- monoclinic ordered Mg0.75Zn0.25O (010) surface (No. 12), d_slab = 7.5 Å: RPBE calculated minimum vertical band gap 1.390 eV